compound; symmetry; case; functional; remark; result; experiment
cubic Ca3TlN; Pm-3m; neutral vacant nitrogen site, 40-atom simulation cell; DFT (PBEsol); -; electronic DOS in a window of about ±0.4 eV centered on the Fermi energy 0.701 states/eV per atom; -
tetragonal CaLaY2Ru; P4/mmm; neutral vacant calcium site, 30-atom simulation cell; EV93; -; electronic DOS in a window of about ±0.4 eV centered on the Fermi energy 1.042 states/eV per atom; -
orthorhombic Ru6GeSi5; Pmmm; neutral vacant ruthenium site (14-fold site), 24-atom simulation cell; TASK; -; electronic DOS in a window of about ±0.4 eV centered on the Fermi energy 0.246 states/eV per atom; -
GdPd2In; Fm-3m; Hf substituting for Gd, 1 in 8; r2SCAN meta-GGA; -; "electronic DOS in a window of about ±0.4 eV centered on the Fermi energy 0.535 states/eV per atom; spin polarisation of the electronic states near the Fermi level 1.45 %; net spin magnetic moment per cell 50.96 Bohr magnetons; maximum local spin moment 7.115 Bohr magnetons"; -
monoclinic Mg8Pt2Ni; C2/m; -; SOGGA; -; electronic DOS in a window of about ±0.4 eV centered on the Fermi energy 0.390 states/eV per atom; -
tetragonal UGeTe; I4/mmm; -; DFT-LDA; -; "electronic DOS in a window of about ±0.4 eV centered on the Fermi energy 2.166 states/eV per atom; spin polarisation of the electronic states near the Fermi level 70.21 %; maximum local spin moment 1.603 Bohr magnetons"; ordered moment 1.5 μB (UGeTe type, for U)
tetragonal Ca2Au3Ga4Al; P-4m2; -; HSE06 hybrid DFT; -; electronic DOS in a window of about ±0.4 eV centered on the Fermi energy 0.349 states/eV per atom; -
tetragonal TaNbMoMn; P4mm; -; mBEEF; -; electronic DOS in a window of about ±0.4 eV centered on the Fermi energy 0.641 states/eV per atom; -
tetragonal BaIrRhP2; I-4m2; neutral iridium on the rhodium site, 25-atom simulation cell; DFT (PBEsol); -; electronic DOS in a window of about ±0.4 eV centered on the Fermi energy 0.501 states/eV per atom; -
tetragonal Sc2TiMnSi2; P-4m2; iron at the manganese position, substituted fraction x = 1/4; MVS; doubtful; "electronic DOS in a window of about ±0.4 eV centered on the Fermi energy 0.666 states/eV per atom; spin polarisation of the electronic states near the Fermi level -11.76 %; net spin magnetic moment per cell 5.561 Bohr magnetons; maximum local spin moment 3.293 Bohr magnetons"; -
hexagonal Mg2Ni3As; P6_3/mmc; silver at the magnesium position, substituted fraction x = 1/12; DFT (PBEsol); -; electronic DOS in a window of about ±0.4 eV centered on the Fermi energy 0.527 states/eV per atom; -
tetragonal HfZr6In; P4/mmm; -; HSE12; -; electronic DOS in a window of about ±0.4 eV centered on the Fermi energy 0.809 states/eV per atom; -
monoclinic CaSb3; C2/m; -; HISS; -; electronic DOS in a window of about ±0.4 eV centered on the Fermi energy 0.102 states/eV per atom; -
zeta′-Au5Sn; -; titanium at the gold position (next to 9 Au and 3 Sn), substituted fraction x = 1/20; r2SCAN meta-GGA; -; electronic DOS in a window of about ±0.4 eV centered on the Fermi energy 0.390 states/eV per atom; -
orthorhombic TiWO4; Pnc2; -; DFT (PBEsol); -; "electronic DOS in a window of about ±0.4 eV centered on the Fermi energy 0.642 states/eV per atom; energy of mixing ΔE_mix (reference states: WO2 and TiO2, both in space group Pbcn) 90.80 meV/atom"; -
tetragonal CuNi5Te8; I-4m2; -; r2SCAN+SOC; -; electronic DOS in a window of about ±0.4 eV centered on the Fermi energy 0.595 states/eV per atom; -
HfTa3Si2; Fmm2; neutral Ta vacancy (next to 3 Hf, 4 Si and 8 Ta), 36-atom cell; HSE06 hybrid DFT; -; electronic DOS in a window of about ±0.4 eV centered on the Fermi energy 0.418 states/eV per atom; -
tetragonal HfIrRh2; P4/mmm; neutral rhodium on the hafnium site, 32-atom simulation cell; SG4; -; electronic DOS in a window of about ±0.4 eV centered on the Fermi energy 0.859 states/eV per atom; -
cubic PdZn7; Fm-3m; neutral vacant zinc site (next to 2 Pd and 10 Zn), 32-atom simulation cell; DFT (PBEsol); -; electronic DOS in a window of about ±0.4 eV centered on the Fermi energy 0.244 states/eV per atom; -
trigonal Ti6In2N; P-3m1; -; DFT (PBEsol); -; electronic DOS in a window of about ±0.4 eV centered on the Fermi energy 1.126 states/eV per atom; -
tetragonal RhPtNiAl3; P4mm; iron at the aluminum position (next to 5 Al, 4 Ni and 4 Pt), substituted fraction x = 1/12; DFT-LDA; -; "electronic DOS in a window of about ±0.4 eV centered on the Fermi energy 0.510 states/eV per atom; spin polarisation of the electronic states near the Fermi level -25.45 %; net spin magnetic moment per cell 3.049 Bohr magnetons; maximum local spin moment 2.646 Bohr magnetons"; -
hexagonal Hf4AuZnC2; P-6m2; oxygen at the carbon position, substituted fraction x = 1/8; DFT (PBEsol); -; electronic DOS in a window of about ±0.4 eV centered on the Fermi energy 0.571 states/eV per atom; -
LaPd4Al; Cmmm; neutral La interstitial, 36-atom cell; r2SCAN+SOC; -; electronic DOS in a window of about ±0.4 eV centered on the Fermi energy 0.429 states/eV per atom; -
tetragonal Sr2Cu4Ga3Sn; P-4m2; -; SOGGA; -; electronic DOS in a window of about ±0.4 eV centered on the Fermi energy 0.453 states/eV per atom; -
tetragonal ZrNiGe2; P4/nmm; neutral vacant zirconium site, 32-atom simulation cell; DFT-LDA; -; electronic DOS in a window of about ±0.4 eV centered on the Fermi energy 0.628 states/eV per atom; -
PtAl4Si; P4/mmm; Cu substituting for Si, 1 in 4; HSE06 hybrid DFT; -; electronic DOS in a window of about ±0.4 eV centered on the Fermi energy 0.212 states/eV per atom; -
tetragonal Y2Ni4GaGe3; P-4m2; -; DFT-LDA; -; electronic DOS in a window of about ±0.4 eV centered on the Fermi energy 0.610 states/eV per atom; -
Cu2Sb-type manganese aluminum germanide; P4/nmm; antimony at the aluminum position, substituted fraction x = 1/8; r2SCAN meta-GGA; -; "electronic DOS in a window of about ±0.4 eV centered on the Fermi energy 0.436 states/eV per atom; spin polarisation of the electronic states near the Fermi level 4.72 %; net spin magnetic moment per cell 22.25 Bohr magnetons; maximum local spin moment 3.081 Bohr magnetons"; -
rhombohedral Mo2CrMn3; R-3m; -; optPBE-vdW; -; electronic DOS in a window of about ±0.4 eV centered on the Fermi energy 1.355 states/eV per atom; -
cubic Sc4O; Pm-3m; neutral interstitial oxygen, 35-atom simulation cell; DFT (PBEsol); -; electronic DOS in a window of about ±0.4 eV centered on the Fermi energy 1.281 states/eV per atom; -
rhombohedral Sc2FeCo3; R-3m; -; HSE06 hybrid DFT; -; "electronic DOS in a window of about ±0.4 eV centered on the Fermi energy 0.408 states/eV per atom; spin polarisation of the electronic states near the Fermi level -33.37 %; maximum local spin moment 2.915 Bohr magnetons"; -
Ni2Zn3Ge; Fd-3m; Mn substituting for Ni, 1 in 8; HSE06 hybrid DFT; -; "electronic DOS in a window of about ±0.4 eV centered on the Fermi energy 0.214 states/eV per atom; spin polarisation of the electronic states near the Fermi level -0.85 %; net spin magnetic moment per cell 4.086 Bohr magnetons; maximum local spin moment 3.933 Bohr magnetons"; -